{"formula": "NiSi", "case": "(001) film, about 11 Å thick, with Pt for the outermost Ni", "xc": "PBE", "workfunction [eV]": 4.62}
{"formula": "MoS₂Se₂W", "sg": "Cm", "case": "isolated sheet, 2-layer slab", "xc": "PBE+D3(BJ)", "cleaving energy [J m⁻²]": 0.56}